crystal & symmetry & system & method & Au–As interatomic distance (4 closest As neighbours) [Å] & longitudinal force constant Φ$_{L}$(Au–As) for the 4 As atoms nearest to Au [eV/Å²] \\
\hline
zinc blende GaAs & F$\bar{4}$3m & point defect Au$_{Ga}$, defect charge of -2 & r2SCAN meta-GGA & 2.49 & 5.1 \\